Task: estimate the DFT (r2SCAN) result for an O atom (bonded to 2 In, 1 Ga and 1 Zn; 2.86 Å from the defect) at an O vacancy (charge +2; the missing O was bonded to 2 In and 2 Zn; nearest metals Zn at 2.0 Å, In at 2.2 Å, In at 2.5 Å, Zn at 2.6 Å and Ga at 3.1 Å) in amorphous InGaZnO4 (remark: such values missed their lab check; a learned potential made the glass; includes a lasting rearrangement of the glass).
Answer: quadrupole coupling C_Q of ¹⁷O -1.34 MHz and field-gradient asymmetry η 0.76